Calculations on a surface Y atom (bonded to 5 O, and to Cl of the adsorbate; 1.5 Å below the adsorbate-free surface's top heavy atom) beside reacted MoO2Cl2 (split into ClMoO2 (on O and Y) and Cl (on Y)) on Y2O3(111) (bixbyite, hydroxylated, bridging OH: 3.1 nm⁻²) (surface coverage 0.52 nm⁻²) with PBEsol ΔSCF on r2SCAN+rVV10 geometries (remark: its lab check passed, but had no case like this; other products may be lower; less sure for a transition metal in a compound) yield an Y 3d5/2 chemical shift referenced to the substrate's own Y 3d5/2 line of 0.43 eV.